monoclinic HfO2 (space group P21/c), Sn on Hf's site next to W on Hf's site by HSE06 hybrid DFT → pairing energy (Sn_Hf⁰ + W_Hf²⁺ ⇌ (Sn_Hf-W_Hf)²⁺, positive means attraction) 0.25 eV, pairing energy (Sn_Hf⁰ + W_Hf⁺ ⇌ (Sn_Hf-W_Hf)⁺, positive means attraction) 0.11 eV, pairing energy (Sn_Hf⁰ + W_Hf⁰ ⇌ (Sn_Hf-W_Hf)⁰, positive means attraction) 0.05 eV, pairing energy (Sn_Hf²⁻ + W_Hf⁰ ⇌ (Sn_Hf-W_Hf)²⁻, positive means attraction) 0.15 eV, pairing energy (Sn_Hf²⁻ + W_Hf⁻ ⇌ (Sn_Hf-W_Hf)³⁻, positive means attraction) -0.38 eV